| Crystal | Symmetry | System | Method | Result | measured |
|---|---|---|---|---|---|
| (010)-oriented NiFe3 surface | #65 | 5.8 Å thin film | DFT-PBEsol | calculated bandgap 0.00 eV | - |
| Bi2Sb2SeSTe4 | - | sheet | HSE06@PBE | calculated bandgap 1.17 eV | - |
| (001)-oriented BeO surface | #136 | 12.1 Å thin film | PBE+D3 | E_vac − E_CBM 1.48 eV | BeO (P63mc): electron affinity = 1.5 eV |
| Al6Zn | #166 | neutral Al monovacancy (V_Al) (site 1 of 3), supercell size: 28 atoms, chemical potential limit: Al-rich | DFT-PBE | defect formation energy 0.64 eV | - |